* Ti4CN (#14): r2SCAN heat of formation -1.1 eV per atom